Computed values

Q: What does r²SCAN give for LaPd<sub>5</sub>Sb [R-3]?
A: The C11 is 181 GPa, the C12 is 134 GPa, the C13 is 79.1 GPa, the C33 is 242 GPa, the C44 is 26.5 GPa and the C14 is -2.0 GPa.

Task: estimate the r²SCAN result for Ca3YIn4 [P4/mmm].
Answer: C11 57.1 GPa, C12 34.4 GPa, C13 37.0 GPa, C33 52.1 GPa, C44 42.2 GPa and C66 43.7 GPa

Q: What does r²SCAN+rVV10 give for PtPS<sub>4</sub> [P-1]?
A: The C24 is 3.6 GPa, the C25 is -6.3 GPa, the C26 is -4.9 GPa, the C34 is 3.5 GPa, the C35 is -10.1 GPa and the C36 is -8.8 GPa.

Q: What does r²SCAN+U give for Mn<sub>2</sub>NbV<sub>3</sub>(PO<sub>4</sub>)<sub>6</sub> [P1]?
A: The C24 is -5.7 GPa, the C25 is 0.9 GPa, the C26 is 16.0 GPa, the C34 is -7.6 GPa, the C35 is 9.8 GPa and the C36 is 6.5 GPa.

Q: What does r²SCAN give for Cu2Au4Zn5 [P2/m]?
A: The C46 is 4.0 GPa.

Q: What does r²SCAN+rVV10 give for C<sub>12</sub>H<sub>16</sub>Br<sub>2</sub>N<sub>2</sub>Na<sub>2</sub>O<sub>7</sub>S<sub>2</sub> [C2]?
A: The C46 is -1.1 GPa.

Q: What does r²SCAN give for ScPt<sub>2</sub>Zn<sub>3</sub> [P6/mmm]?
A: The C11 is 202 GPa, the C12 is 111 GPa, the C13 is 104 GPa, the C33 is 286 GPa and the C44 is 51.6 GPa.

Task: estimate the r²SCAN result for MgRu<sub>4</sub>Sn<sub>3</sub> [I4/mmm].
Answer: C11 325 GPa, C12 117 GPa, C13 114 GPa, C33 315 GPa, C44 99.9 GPa and C66 101 GPa